{"compound": "Ti_Si + H near the HfO2/SiO2/Si0.75Ge0.25(001) interface, Si0.75Ge0.25 pseudomorphically strained to Si", "system": "3.2 Å into the Si0.75Ge0.25 from interface 1, the upper (001) face of Si0.75Ge0.25 against SiO2", "method": "r2SCAN", "remark": "one site in one model; shallow levels aren't counted; the passivant doesn't stay bonded at the defect; includes a wider rearrangement of the stack", "equilibrium trap charge state with the Fermi level at Ev of Si0.75Ge0.25 [e]": 1, "most stable defect charge when the Fermi energy is at the bottom of the Si0.75Ge0.25 conduction band [e]": -1}